DFT results

NaAg2 (No. 227); DFT-r2SCAN; ε_2 at 3 eV excluding the intraband (Drude) term 2.3; ε_2 at 5 eV excluding the intraband (Drude) term 2.3
beta-zinc molybdate; DFT-r2SCAN; mean atoms-in-molecules (AIM) charge on Zn 1.46 e; mean atoms-in-molecules (AIM) charge on Mo 2.85 e; mean atoms-in-molecules (AIM) charge on O -1.08 e
BaSr2As6 (No. 65); r²SCAN+rVV10; NN As–As separation 2.46 Å; minimum Sr–As interatomic distance 3.25 Å; minimum Ba–As interatomic distance 3.55 Å
Ta5Nb4W (No. 123); DFT-r2SCAN; V/N 18 Å^3/atom